formula  symmetry  case  theory  remark  result
monoclinic AuGaSeS  C2  -  DFT (PBEsol)  -  mean electronic relative permittivity 7.650; long-wavelength refractive index (mean over directions) 2.766
tetragonal Cs2AgCl7  I4/mmm  +0.8% uniaxial strain along [001]  r2SCAN meta-GGA  doubtful  mean electronic relative permittivity 4.709; long-wavelength refractive index (mean over directions) 2.170
monoclinic AgCNS  -  -  r2SCAN meta-GGA  doubtful: it relaxed to a cell whose proportions differ from the given one's by over 8%  mean electronic relative permittivity 4.404; long-wavelength refractive index (mean over directions) 2.099
rhombohedral ordered Ga2Si0.5Ge1.5O7  R-3m  -  DFT (PBEsol)  doubtful  mean electronic relative permittivity 4.824; long-wavelength refractive index (mean over directions) 2.196
monoclinic Sr2HfPtO6  C2/m  -1.5% biaxial strain in the (001) plane  r2SCAN+D3(BJ)-ATM  -  mean electronic relative permittivity 5.109; long-wavelength refractive index (mean over directions) 2.260
triclinic TlGaCl5F  P1  -  DFT (PBEsol)  doubtful  mean electronic relative permittivity 5.077; long-wavelength refractive index (mean over directions) 2.253
MgZnCd2Te4  Cm  -  DFT (PBEsol)  doubtful  mean electronic relative permittivity 7.979; long-wavelength refractive index (mean over directions) 2.825
cubic MgBe3Se4  P-43m  -  SOGGA  -  mean electronic relative permittivity 5.886; long-wavelength refractive index (mean over directions) 2.426; birefringence (extraordinary less ordinary index) 0.000
tetragonal AgAuAl2S4  I-4  -  DFT (PBEsol)  doubtful  mean electronic relative permittivity 7.029; long-wavelength refractive index (mean over directions) 2.651
orthorhombic Cs2Pd3Se4  Fmmm  -  r2SCAN meta-GGA  -  mean electronic relative permittivity 6.495; long-wavelength refractive index (mean over directions) 2.549
monoclinic ordered Cs1.5Rb0.5LiP  Pm  -1.5% uniaxial strain along [100]  DFT (PBEsol)  doubtful  mean electronic relative permittivity 6.468; long-wavelength refractive index (mean over directions) 2.543
triclinic ordered MgSb0.25As1.75  P1  -  DFT (PBEsol)  doubtful  mean electronic relative permittivity 9.963; long-wavelength refractive index (mean over directions) 3.156
orthorhombic ordered Ga0.75Al0.25P0.25As0.75  Pmm2  +1.5% biaxial strain in the (001) plane, other dimensions held  DFT (PBEsol)  doubtful  mean electronic relative permittivity 12.34; long-wavelength refractive index (mean over directions) 3.513
orthorhombic ordered NaBr0.75Cl0.25  Amm2  -  DFT (PBEsol)  -  mean electronic relative permittivity 2.236; long-wavelength refractive index (mean over directions) 1.495
orthorhombic ordered MgS0.6Se0.2Te0.2  Imm2  -  r2SCAN+D3(BJ)-ATM  -  mean electronic relative permittivity 4.170; long-wavelength refractive index (mean over directions) 2.042
tetragonal AgCuCdSiS4  I-4  -  DFT (PBEsol)  doubtful  mean electronic relative permittivity 7.637; long-wavelength refractive index (mean over directions) 2.764